Computed values

## La₃Au₄Sn₂ in C2/m, no. 12
r²SCAN results
average DOS within approximately ±0.2 eV of the Fermi level: 0.306 states/eV per atom